Calculated properties

one Ta atom on free-standing monolayer 1H-MoS2 with O in place of one S of the upper face
functional: HSE06+rVV10 on r2SCAN+rVV10 geometries
remark: the same calculation in r2SCAN+rVV10 missed its lab check
ΔETS for atom permeation, referenced to the gas-phase atom: -2.10 eV
relative energy of the pass-through transition state (zero: adatom on pristine sheet): 0.83 eV

lone tungsten adatom on suspended monolayer 1H-MoS2 with one oxygen dopant replacing an S atom of the upper face
functional: rev-vdW-DF2 on r2SCAN+rVV10 geometries
remark: the same calculation in r2SCAN+rVV10 missed its lab check; the atom pulls one of the sheet's from its place
ΔETS for atom permeation, referenced to the gas-phase atom: -1.17 eV
relative energy of the pass-through transition state (zero: adatom on pristine sheet): 0.96 eV

one Li atom on a free-standing 1H-MoS2 monolayer with a top-bottom S vacancy pair at the closest possible separation
functional: r2SCAN+rVV10
remark: this method missed its lab check; the path crosses beside the opening
ΔETS for atom permeation, referenced to the gas-phase atom: 1.97 eV
energy relative to bulk Li at the transition state for passing through: 3.59 eV
relative energy of the pass-through transition state (zero: adatom on pristine sheet): 3.88 eV

one Ti atom on a perfect, vacancy-free 1H-WSe2 ML sheet (freestanding)
functional: HSE06+rVV10 on r2SCAN+rVV10 geometries
remark: the same calculation in r2SCAN+rVV10 missed its lab check; the highest hop lies on one face, not in the crossing
ΔETS for atom permeation, referenced to the gas-phase atom: -0.50 eV

single Mn adatom on free-standing graphene containing a reconstructed V2(555-777) divacancy
functional: r2SCAN+rVV10
remark: this method missed its lab check; a lower path may be missing
ΔETS for atom permeation, referenced to the gas-phase atom: 1.45 eV
energy relative to bulk Mn at the transition state for passing through: 4.90 eV
relative energy of the pass-through transition state (zero: adatom on pristine sheet): 1.86 eV

individual Ti atom on a free-standing 1H-MoTe2 membrane with a single-atom Mo vacancy
functional: RPBE on r2SCAN+rVV10 geometries
remark: the same calculation in r2SCAN+rVV10 missed its lab check; the top is a crossing of two electronic states
ΔETS for atom permeation, referenced to the gas-phase atom: -3.61 eV
relative energy of the pass-through transition state (zero: adatom on pristine sheet): -2.17 eV

1H-WSe2 monolayer, free-standing, with one top-side Se point vacancy and one Nb atom
functional: r2SCAN+rVV10
remark: this method missed its lab check; the top is a crossing of two electronic states
ΔETS for atom permeation, referenced to the gas-phase atom: -1.32 eV
energy relative to bulk Nb at the transition state for passing through: 5.44 eV
relative energy of the pass-through transition state (zero: adatom on pristine sheet): 0.38 eV

Hf on free-standing graphene with an O_4 divacancy (O substituting rim carbons)
functional: rev-vdW-DF2 on r2SCAN+rVV10 geometries
remark: the same calculation in r2SCAN+rVV10 missed its lab check
ΔETS for atom permeation, referenced to the gas-phase atom: -4.38 eV
relative energy of the pass-through transition state (zero: adatom on pristine sheet): -2.77 eV

one Pd adatom on free-standing monolayer h-BN with a four-atom hole (one N and its three neighbours) whose 6 rim atoms are replaced by O
functional: rev-vdW-DF2 on r2SCAN+rVV10 geometries
remark: the same calculation in r2SCAN+rVV10 missed its lab check
ΔETS for atom permeation, referenced to the gas-phase atom: -0.40 eV
relative energy of the pass-through transition state (zero: adatom on pristine sheet): 0.71 eV

one W atom on free-standing graphene with a six-atom hole (one ring) whose 6 rim atoms each carry one F
functional: rev-vdW-DF2 on r2SCAN+rVV10 geometries
remark: the same calculation in r2SCAN+rVV10 missed its lab check; the highest hop lies on one face, not in the crossing
ΔETS for atom permeation, referenced to the gas-phase atom: -0.51 eV
relative energy of the pass-through transition state (zero: adatom on pristine sheet): 0.16 eV

one Zr atom on a free-standing 1H-NbS2 monolayer with a top-bottom S vacancy pair at the closest possible separation
functional: RPBE on rev-vdW-DF2 geometries
remark: the same calculation in r2SCAN+rVV10 missed its lab check
ΔETS for atom permeation, referenced to the gas-phase atom: -4.70 eV
relative energy of the pass-through transition state (zero: adatom on pristine sheet): 2.41 eV

one gold atom on free-standing graphene with a six-atom hole (one ring) whose 6 rim atoms are replaced by oxygen
functional: RPBE on r2SCAN+rVV10 geometries
remark: the same calculation in r2SCAN+rVV10 missed its lab check; the saddle is unconfirmed
ΔETS for atom permeation, referenced to the gas-phase atom: 0.84 eV
relative energy of the pass-through transition state (zero: adatom on pristine sheet): 0.63 eV

lone zirconium adatom on suspended monolayer 1H-MoS2 with one oxygen dopant replacing an S atom of the upper face
functional: r2SCAN+rVV10
remark: this method missed its lab check
ΔETS for atom permeation, referenced to the gas-phase atom: -1.05 eV
energy relative to bulk Zr at the transition state for passing through: 4.91 eV
relative energy of the pass-through transition state (zero: adatom on pristine sheet): 1.91 eV

single Ca adatom on a free-standing pristine 1T-PtSe2 monolayer
functional: rev-vdW-DF2 on r2SCAN+rVV10 geometries
remark: the same calculation in r2SCAN+rVV10 missed its lab check; may not be converged
ΔETS for atom permeation, referenced to the gas-phase atom: -0.42 eV

lone Mg atom on a substrate-free pristine InSe single layer
functional: RPBE on r2SCAN+rVV10 geometries
remark: the same calculation in r2SCAN+rVV10 missed its lab check; may not be converged
ΔETS for atom permeation, referenced to the gas-phase atom: 1.14 eV

one Zr atom on a perfect, vacancy-free 1H-MoTe2 ML sheet (freestanding)
functional: RPBE on r2SCAN+rVV10 geometries
remark: the same calculation in r2SCAN+rVV10 missed its lab check; the top is a crossing of two electronic states
ΔETS for atom permeation, referenced to the gas-phase atom: -1.30 eV

Hf (single atom) / free-standing 1L h-BN with one V_N
functional: HSE06+rVV10 on r2SCAN+rVV10 geometries
remark: the same calculation in r2SCAN+rVV10 missed its lab check; the highest hop lies on one face, not in the crossing
ΔETS for atom permeation, referenced to the gas-phase atom: -1.88 eV
relative energy of the pass-through transition state (zero: adatom on pristine sheet): -1.10 eV

one Na adatom on unsupported graphene with one missing C atom, under 6% biaxial tension
functional: RPBE on r2SCAN+rVV10 geometries
remark: the same calculation in r2SCAN+rVV10 missed its lab check; the saddle is unconfirmed
ΔETS for atom permeation, referenced to the gas-phase atom: 1.17 eV
relative energy of the pass-through transition state (zero: adatom on pristine sheet): 2.18 eV

one Ca atom on free-standing monolayer 1H-MoS2 with two neighbouring empty S columns
functional: HSE06+rVV10 on r2SCAN+rVV10 geometries
remark: the same calculation in r2SCAN+rVV10 missed its lab check
ΔETS for atom permeation, referenced to the gas-phase atom: -0.89 eV
relative energy of the pass-through transition state (zero: adatom on pristine sheet): 0.66 eV

lone tungsten adatom on suspended monolayer 1H-MoTe2 with one oxygen dopant replacing an Te atom of the upper face
functional: rev-vdW-DF2 on r2SCAN+rVV10 geometries
remark: the same calculation in r2SCAN+rVV10 missed its lab check; the top is a crossing of two electronic states
ΔETS for atom permeation, referenced to the gas-phase atom: -1.09 eV
relative energy of the pass-through transition state (zero: adatom on pristine sheet): 0.66 eV

single Ru atom on freestanding 1T-PtSe2 monolayer with one Se vacancy in the top Se layer
functional: HSE06+rVV10 on r2SCAN+rVV10 geometries
remark: the same calculation in r2SCAN+rVV10 missed its lab check; the top is a crossing of two electronic states
ΔETS for atom permeation, referenced to the gas-phase atom: -1.90 eV
relative energy of the pass-through transition state (zero: adatom on pristine sheet): 0.64 eV

Ru single atom on free-standing 1L h-BN with a four-atom vacancy cluster (one N plus three neighbours) terminated by 6 H, one per rim atom
functional: rev-vdW-DF2 on r2SCAN+rVV10 geometries
remark: the same calculation in r2SCAN+rVV10 missed its lab check
ΔETS for atom permeation, referenced to the gas-phase atom: -0.66 eV
relative energy of the pass-through transition state (zero: adatom on pristine sheet): 0.49 eV

one K atom on free-standing monolayer 1H-MoTe2 with two Te vacancies, one in each face and as close as they can be
functional: rev-vdW-DF2 on r2SCAN+rVV10 geometries
remark: the same calculation in r2SCAN+rVV10 missed its lab check; the highest hop lies on one face, not in the crossing
ΔETS for atom permeation, referenced to the gas-phase atom: 0.73 eV
relative energy of the pass-through transition state (zero: adatom on pristine sheet): 1.93 eV

one Pt atom on free-standing pristine monolayer 1T-PtSe2
functional: r2SCAN+rVV10
remark: this method missed its lab check
ΔETS for atom permeation, referenced to the gas-phase atom: -1.89 eV
energy relative to bulk Pt at the transition state for passing through: 4.22 eV